Calculated properties

crystal & space group & case & theory & result \\
\hline
La2ScAlO6 & P4/mmm & at 1.5 GPa & PBEsol & cell length a 3.917 Å; c-axis length 7.707 Å; density ρ 6.260 g/cc; mean nearest-neighbour distance 2.064 Å; distance from lanthanum to the closest atom in its first coordination shell 2.705 Å; longest La–X distance (X = first-shell neighbor) 2.790 Å \\
rhombohedral Al2PSb & R3m & - & AM05 & volume per atom 24.7 A^3/atom \\